DFT results

| Crystal | Space group | System | measured | Theory | Remark | Result |
|---|---|---|---|---|---|---|
| Mo₄SSe₇ | P3m1, no. 156 | biaxially strained by -0.8% in the (0001) plane | - | PBE+D3(BJ) | - | lattice constant a 3.235 angstrom; length of lattice vector c 25.37 angstrom; calculated density 6.995 g/cm3; mean nearest-neighbour (NN) spacing 2.502 angstrom; minimum distance from Se to its nearest neighbors 2.519 angstrom; maximum first-shell bond length around selenium 2.528 angstrom |
| Pb2Si3C3Sn2 | P3m1 | - | - | rSCAN | doubtful: it includes the strain energy of another functional's geometry | E_form 0.38 eV per atom |
| lanthanum copper oxytelluride | P4/nmm, no. 129 | - | band gap 2.3 eV (ZrCuSiAs type, direct) | r²SCAN | - | calculated minimum direct energy gap 1.512 eV |
| In₃Al₂P₅ | R3m, no. 160 | biaxially strained by +2.4% in the (0001) plane | - | DFT-LDA | - | CBM effective mass 0.08 mₑ |
| Sn₃SSe₂ | P3̄m1, no. 164 | in the unit cell of Ge₃SSe₂ | - | GGA-PBE | - | mean nearest-neighbour (NN) spacing 2.775 angstrom; ⟨d_NN⟩ (Sn site, 6-fold coordination) 2.790 angstrom |
| LiRh₃Ni₂O₈ | Cm, no. 8 | - | - | r²SCAN | - | largest single-site spin moment (m_max) 1.670 μ_B |
| Li₆AsO₅Cl | F4̄3m, no. 216 | under biaxial strain of +2.25% in the (001) plane, other dimensions fixed | - | SevenNet-l3i5 (machine-learned potential) | - | strain energy 4.660 meV/atom; average in-plane stress (σ_xx + σ_yy)/2 (tensile > 0) 2.654 GPa |
| LuSc₂F₉ | Cmmm, no. 65 | - | - | GGA-PBEsol | - | Hill-averaged shear modulus G_H 39.30 GPa; Young's modulus (Voigt–Reuss–Hill average) 103.2 GPa; Poisson's ratio (Voigt–Reuss–Hill average) 0.312; speed of sound (longitudinal, polycrystalline) 6.420 km s⁻¹; transverse acoustic velocity v_T in polycrystalline form 3.355 km s⁻¹ |